Computed values

ScSn$_{2}$BiO$_{6}$ (space group Imm2)
functional: PET-OMat-S+D3(BJ) (machine-learned potential)
atomic volume: 15.0 Å³/atom

ordered Sn$_{0.25}$Si$_{0.25}$Ge$_{0.5}$ (space group P$\bar{4}$m2)
functional: PBE
remark: without LO-TO splitting
maximum zone-center phonon frequency (no LO-TO splitting): 352 1/cm

Sr$_{2}$SnNbO$_{6}$ (space group P4/mmm)
functional: LDA
remark: doubtful: it includes the strain energy of another functional's geometry
formation energy: -2.86 eV/atom

V2MoReSeS7, sheet, on the lattice of W2MoReSeS7
functional: r2SCAN
net magnetic moment μ: 0.08 Bohr magnetons per atom